Simulation summary

## rhombohedral VNb2Ti2N5 (R3m, #160)
MACE-MPA-0 (machine-learned potential) results
cell volume per atom: 9.9 Å³ per atom

## tetragonal Al2GaSb3 (I-4m2, #119)
DFT (LDA) results
cell volume per atom: 28.2 Å³ per atom